Calculated properties

Calculations on O12 P1 Y6 [R-3, rhombohedral] with SevenNet-l3i5 (machine-learned potential) yield a volume of 13.2 Å³ per atom.

With DFT-r2SCAN, we obtain for As1 Li6 P1 [P-6m2, hexagonal] a volume of 15.2 Å³ per atom.

With r2SCAN+D3(BJ), we obtain for pyrite-type SiN2 ([111] axis strained uniaxially by -1%) a volume of 7.2 Å³ per atom.

With HISS, we obtain for Hf1 S8 Ti2 Zr1 [P3m1, trigonal] ([11-20] axis strained uniaxially by -2%) a computed smallest direct gap of 1.608 eV.